Calculated properties

Ag at the Σ13 (510)[001] symmetric tilt grain boundary in bcc Mo (substituting for Mo 3.0 Å from the boundary plane, one solute atom per 0.76 nm²) was studied in r²SCAN (remark: this method missed its lab check), where its dopant or impurity segregation energy, bulk Mo substitutional site as zero (negative if trapped) equals -0.16 eV.